Compound, Case, Theory, Remark, Size of the quadrupole coupling C_Q of ¹¹⁵In (mean over the 4 sites where it's bonded to 5 O) [MHz]
non-crystalline InGaZnO4 formed by cooling at 270 kelvin per picosecond, metal with a share of the trapped electrons at interstitial H (charge -1; with two electrons trapped on metals), HSE06 on r2SCAN geometries, "such values missed their lab check, which had only other elements; a learned potential made the glass; some sites may ionize in a larger cell; some sites aren't minima in HSE06; some sites include a lasting rearrangement of the glass; most sites are probably less stable than at charge +1", 262